1. WTeO6 [R-3], temperature: 300: Boltzmann equation in PET-MAD, on a structure that the potential relaxed and DFT didn't ratio of coherences' conductivity κ_C to total lattice thermal conductivity at 300 K (Boltzmann equation, machine-learned force field) 1 %, four-phonon scattering fraction for heat-carrying phonons at 300 K (BTE, MLIP) 4 %, MFP below which phonons contribute 50% of κ_lat at 300 K (ML potential, BTE) 39.4 nm
2. BePdS2 [P4_2/mmc], temperature: 300: Boltzmann equation in PET-MAD, on a structure that the potential relaxed and DFT didn't ratio of coherences' conductivity κ_C to total lattice thermal conductivity at 300 K (Boltzmann equation, machine-learned force field) 0.0 %, four-phonon scattering fraction for heat-carrying phonons at 300 K (BTE, MLIP) 7 %, MFP below which phonons contribute 50% of κ_lat at 300 K (ML potential, BTE) 117.9 nm
3. ZnThN2 [P6_3/mmc], temperature: 300: Boltzmann equation in PET-MAD, on a structure that the potential relaxed and DFT didn't ratio of coherences' conductivity κ_C to total lattice thermal conductivity at 300 K (Boltzmann equation, machine-learned force field) 1 %, four-phonon scattering fraction for heat-carrying phonons at 300 K (BTE, MLIP) 6 %, MFP below which phonons contribute 50% of κ_lat at 300 K (ML potential, BTE) 80.4 nm
4. TlCo2SbO6 [C2/m], temperature: 300: Boltzmann equation in PET-MAD, on a structure that the potential relaxed and DFT didn't ratio of coherences' conductivity κ_C to total lattice thermal conductivity at 300 K (Boltzmann equation, machine-learned force field) 1 %, four-phonon scattering fraction for heat-carrying phonons at 300 K (BTE, MLIP) 7 %, MFP below which phonons contribute 50% of κ_lat at 300 K (ML potential, BTE) 29.8 nm
5. PtGe2O6 [P42/mnm], temperature: 300, grain: 20: Boltzmann equation in PET-MAD, on a structure that the potential relaxed and DFT didn't ratio of coherences' conductivity κ_C to total lattice thermal conductivity at 300 K (Boltzmann equation, machine-learned force field) 2 %, four-phonon scattering fraction for heat-carrying phonons at 300 K (BTE, MLIP) 4 %, MFP below which phonons contribute 50% of κ_lat at 300 K (ML potential, BTE) 68.4 nm, average lattice thermal conductivity at 300 K for a grain size of 20 nm (BTE, machine-learning potential) 7.96 W/mK
6. ZrS3 [P2_1/m], temperature: 300: Boltzmann equation in PET-MAD, on a structure that the potential relaxed and DFT didn't ratio of coherences' conductivity κ_C to total lattice thermal conductivity at 300 K (Boltzmann equation, machine-learned force field) 1 %, four-phonon scattering fraction for heat-carrying phonons at 300 K (BTE, MLIP) 8 %, MFP below which phonons contribute 50% of κ_lat at 300 K (ML potential, BTE) 65.5 nm
7. K2O2 [Cmce], temperature: 300: Boltzmann equation in PET-MAD, on a structure that the potential relaxed and DFT didn't ratio of coherences' conductivity κ_C to total lattice thermal conductivity at 300 K (Boltzmann equation, machine-learned force field) 8 %, four-phonon scattering fraction for heat-carrying phonons at 300 K (BTE, MLIP) 11 %, MFP below which phonons contribute 50% of κ_lat at 300 K (ML potential, BTE) 14.8 nm
8. BaClF [P4/nmm], temperature: 300: Boltzmann equation in PET-MAD, on a structure that the potential relaxed and DFT didn't ratio of coherences' conductivity κ_C to total lattice thermal conductivity at 300 K (Boltzmann equation, machine-learned force field) 4 %, four-phonon scattering fraction for heat-carrying phonons at 300 K (BTE, MLIP) 10 %, MFP below which phonons contribute 50% of κ_lat at 300 K (ML potential, BTE) 12.6 nm
9. LaCuTeS [P2_1/c], temperature: 300: Boltzmann equation in PET-MAD, on a structure that the potential relaxed and DFT didn't ratio of coherences' conductivity κ_C to total lattice thermal conductivity at 300 K (Boltzmann equation, machine-learned force field) 8 %, four-phonon scattering fraction for heat-carrying phonons at 300 K (BTE, MLIP) 8 %, MFP below which phonons contribute 50% of κ_lat at 300 K (ML potential, BTE) 22.2 nm
10. barytocalcite Ba0.5Ca0.5CO3, temperature: 300: Boltzmann equation in PET-MAD, on a structure that the potential relaxed and DFT didn't ratio of coherences' conductivity κ_C to total lattice thermal conductivity at 300 K (Boltzmann equation, machine-learned force field) 34 %, four-phonon scattering fraction for heat-carrying phonons at 300 K (BTE, MLIP) 24 %, MFP below which phonons contribute 50% of κ_lat at 300 K (ML potential, BTE) 5.1 nm
11. Na5Mg7Ag2Sb7 [Pm], temperature: 300: Boltzmann equation in PET-MAD, on a structure that the potential relaxed and DFT didn't ratio of coherences' conductivity κ_C to total lattice thermal conductivity at 300 K (Boltzmann equation, machine-learned force field) 32 %, four-phonon scattering fraction for heat-carrying phonons at 300 K (BTE, MLIP) 16 %, MFP below which phonons contribute 50% of κ_lat at 300 K (ML potential, BTE) 15.8 nm, MLIP lattice thermal conductivity in the a direction at 300 K from the phonon BTE 0.45 W/mK, κ_L along b at 300 K (BTE, MLIP) 0.60 W/mK, lattice contribution to the c-axis thermal conductivity at 300 K from Boltzmann transport theory with a machine learning potential (MLP) 0.45 W/mK
12. NbOI2 [Pmn2_1], temperature: 300: Boltzmann equation in PET-MAD, on a structure that the potential relaxed and DFT didn't ratio of coherences' conductivity κ_C to total lattice thermal conductivity at 300 K (Boltzmann equation, machine-learned force field) 1 %, four-phonon scattering fraction for heat-carrying phonons at 300 K (BTE, MLIP) 10 %, MFP below which phonons contribute 50% of κ_lat at 300 K (ML potential, BTE) 48.9 nm
13. YTaO4 [P2/c], temperature: 300: Boltzmann equation in PET-MAD, on a structure that the potential relaxed and DFT didn't ratio of coherences' conductivity κ_C to total lattice thermal conductivity at 300 K (Boltzmann equation, machine-learned force field) 5 %, four-phonon scattering fraction for heat-carrying phonons at 300 K (BTE, MLIP) 3 %, MFP below which phonons contribute 50% of κ_lat at 300 K (ML potential, BTE) 23.8 nm
14. cristobalite-like BPO4, temperature: 300: Boltzmann equation in PET-MAD, on a structure that the potential relaxed and DFT didn't ratio of coherences' conductivity κ_C to total lattice thermal conductivity at 300 K (Boltzmann equation, machine-learned force field) 0.0 %, four-phonon scattering fraction for heat-carrying phonons at 300 K (BTE, MLIP) 8 %, MFP below which phonons contribute 50% of κ_lat at 300 K (ML potential, BTE) 44.1 nm
15. KAuF6 [R-3], temperature: 300: Boltzmann equation in PET-MAD, on a structure that the potential relaxed and DFT didn't ratio of coherences' conductivity κ_C to total lattice thermal conductivity at 300 K (Boltzmann equation, machine-learned force field) 14 %, four-phonon scattering fraction for heat-carrying phonons at 300 K (BTE, MLIP) 22 %, MFP below which phonons contribute 50% of κ_lat at 300 K (ML potential, BTE) 6.1 nm
16. AgAlC2O6 [R-3], temperature: 300: Boltzmann equation in PET-MAD, on a structure that the potential relaxed and DFT didn't ratio of coherences' conductivity κ_C to total lattice thermal conductivity at 300 K (Boltzmann equation, machine-learned force field) 6 %, four-phonon scattering fraction for heat-carrying phonons at 300 K (BTE, MLIP) 11 %, MFP below which phonons contribute 50% of κ_lat at 300 K (ML potential, BTE) 8.4 nm
17. SmThO3F [R-3m], temperature: 300: Boltzmann equation in PET-OMat, on a structure that the potential relaxed and DFT didn't ratio of coherences' conductivity κ_C to total lattice thermal conductivity at 300 K (Boltzmann equation, machine-learned force field) 16 %, four-phonon scattering fraction for heat-carrying phonons at 300 K (BTE, MLIP) 5 %, MFP below which phonons contribute 50% of κ_lat at 300 K (ML potential, BTE) 14.2 nm
18. MgPtO3 [R-3], temperature: 300, grain: 20: Boltzmann equation in PET-MAD, on a structure that the potential relaxed and DFT didn't ratio of coherences' conductivity κ_C to total lattice thermal conductivity at 300 K (Boltzmann equation, machine-learned force field) 1 %, four-phonon scattering fraction for heat-carrying phonons at 300 K (BTE, MLIP) 6 %, MFP below which phonons contribute 50% of κ_lat at 300 K (ML potential, BTE) 59.8 nm, average lattice thermal conductivity at 300 K for a grain size of 20 nm (BTE, machine-learning potential) 5.39 W/mK
19. LuCuO2 [R-3m], temperature: 300: Boltzmann equation in PET-MAD, on a structure that the potential relaxed and DFT didn't ratio of coherences' conductivity κ_C to total lattice thermal conductivity at 300 K (Boltzmann equation, machine-learned force field) 1 %, four-phonon scattering fraction for heat-carrying phonons at 300 K (BTE, MLIP) 11 %, MFP below which phonons contribute 50% of κ_lat at 300 K (ML potential, BTE) 89.7 nm
20. RbGaOBr2 [Pbcm], temperature: 300: Boltzmann equation in PET-MAD, on a structure that the potential relaxed and DFT didn't ratio of coherences' conductivity κ_C to total lattice thermal conductivity at 300 K (Boltzmann equation, machine-learned force field) 17 %, four-phonon scattering fraction for heat-carrying phonons at 300 K (BTE, MLIP) 17 %, MFP below which phonons contribute 50% of κ_lat at 300 K (ML potential, BTE) 4.0 nm
21. BiAuO3 [Pnma], temperature: 300: Boltzmann equation in PET-MAD, on a structure that the potential relaxed and DFT didn't ratio of coherences' conductivity κ_C to total lattice thermal conductivity at 300 K (Boltzmann equation, machine-learned force field) 6 %, four-phonon scattering fraction for heat-carrying phonons at 300 K (BTE, MLIP) 9 %, MFP below which phonons contribute 50% of κ_lat at 300 K (ML potential, BTE) 26.0 nm
22. AlTaO4 [I4_1md], temperature: 300: Boltzmann equation in PET-MAD, on a structure that the potential relaxed and DFT didn't ratio of coherences' conductivity κ_C to total lattice thermal conductivity at 300 K (Boltzmann equation, machine-learned force field) 5 %, four-phonon scattering fraction for heat-carrying phonons at 300 K (BTE, MLIP) 5 %, MFP below which phonons contribute 50% of κ_lat at 300 K (ML potential, BTE) 26.1 nm
23. Na2Ca5I12 [C2/m], temperature: 300: Boltzmann equation in PET-MAD, on a structure that the potential relaxed and DFT didn't ratio of coherences' conductivity κ_C to total lattice thermal conductivity at 300 K (Boltzmann equation, machine-learned force field) 33 %, four-phonon scattering fraction for heat-carrying phonons at 300 K (BTE, MLIP) 23 %, MFP below which phonons contribute 50% of κ_lat at 300 K (ML potential, BTE) 6.5 nm
24. sphalerite-type CdSe, temperature: 300, grain: 50: Boltzmann equation in PET-MAD, on a structure that the potential relaxed and DFT didn't ratio of coherences' conductivity κ_C to total lattice thermal conductivity at 300 K (Boltzmann equation, machine-learned force field) 2 %, four-phonon scattering fraction for heat-carrying phonons at 300 K (BTE, MLIP) 45 %, MFP below which phonons contribute 50% of κ_lat at 300 K (ML potential, BTE) 286.1 nm, average lattice thermal conductivity at 300 K for a grain size of 50 nm (BTE, machine-learning potential) 2.65 W/mK
25. iridarsenite (IrAs2) [P21/c], temperature: 300: Boltzmann equation in PET-MAD, on a structure that the potential relaxed and DFT didn't ratio of coherences' conductivity κ_C to total lattice thermal conductivity at 300 K (Boltzmann equation, machine-learned force field) 0.0 %, four-phonon scattering fraction for heat-carrying phonons at 300 K (BTE, MLIP) 2 %, MFP below which phonons contribute 50% of κ_lat at 300 K (ML potential, BTE) 121.3 nm
26. BaGaBO4 [P-6], temperature: 300: Boltzmann equation in PET-MAD, on a structure that the potential relaxed and DFT didn't ratio of coherences' conductivity κ_C to total lattice thermal conductivity at 300 K (Boltzmann equation, machine-learned force field) 7 %, four-phonon scattering fraction for heat-carrying phonons at 300 K (BTE, MLIP) 10 %, MFP below which phonons contribute 50% of κ_lat at 300 K (ML potential, BTE) 22.2 nm
27. CsZnSb2 [P21/c], temperature: 300: Boltzmann equation in PET-MAD, on a structure that the potential relaxed and DFT didn't ratio of coherences' conductivity κ_C to total lattice thermal conductivity at 300 K (Boltzmann equation, machine-learned force field) 20 %, four-phonon scattering fraction for heat-carrying phonons at 300 K (BTE, MLIP) 20 %, MFP below which phonons contribute 50% of κ_lat at 300 K (ML potential, BTE) 12.7 nm
28. 2H-CuScO2, temperature: 300: Boltzmann equation in PET-MAD, on a structure that the potential relaxed and DFT didn't ratio of coherences' conductivity κ_C to total lattice thermal conductivity at 300 K (Boltzmann equation, machine-learned force field) 1 %, four-phonon scattering fraction for heat-carrying phonons at 300 K (BTE, MLIP) 13 %, MFP below which phonons contribute 50% of κ_lat at 300 K (ML potential, BTE) 75.8 nm
29. Sm3Ga5ZrO14 [P3], temperature: 300: Boltzmann equation in PET-OMat, on a structure that the potential relaxed and DFT didn't ratio of coherences' conductivity κ_C to total lattice thermal conductivity at 300 K (Boltzmann equation, machine-learned force field) 47 %, four-phonon scattering fraction for heat-carrying phonons at 300 K (BTE, MLIP) 6 %, MFP below which phonons contribute 50% of κ_lat at 300 K (ML potential, BTE) 3.1 nm, MLIP lattice thermal conductivity in the a direction at 300 K from the phonon BTE 1.00 W/mK, κ_L along b at 300 K (BTE, MLIP) 1.00 W/mK, lattice contribution to the c-axis thermal conductivity at 300 K from Boltzmann transport theory with a machine learning potential (MLP) 1.39 W/mK
30. BaTe3 [P-421m], temperature: 300: Boltzmann equation in PET-MAD, on a structure that the potential relaxed and DFT didn't ratio of coherences' conductivity κ_C to total lattice thermal conductivity at 300 K (Boltzmann equation, machine-learned force field) 15 %, four-phonon scattering fraction for heat-carrying phonons at 300 K (BTE, MLIP) 10 %, MFP below which phonons contribute 50% of κ_lat at 300 K (ML potential, BTE) 6.0 nm
31. marcasite-type RuP2 [Pnnm], temperature: 300: Boltzmann equation in PET-MAD, on a structure that the potential relaxed and DFT didn't ratio of coherences' conductivity κ_C to total lattice thermal conductivity at 300 K (Boltzmann equation, machine-learned force field) 0.0 %, four-phonon scattering fraction for heat-carrying phonons at 300 K (BTE, MLIP) 5 %, MFP below which phonons contribute 50% of κ_lat at 300 K (ML potential, BTE) 51.3 nm
32. Ti2Os3Sb2 [R3m], temperature: 300: Boltzmann equation in PET-MAD, on a structure that the potential relaxed and DFT didn't ratio of coherences' conductivity κ_C to total lattice thermal conductivity at 300 K (Boltzmann equation, machine-learned force field) 1 %, four-phonon scattering fraction for heat-carrying phonons at 300 K (BTE, MLIP) 3 %, MFP below which phonons contribute 50% of κ_lat at 300 K (ML potential, BTE) 49.1 nm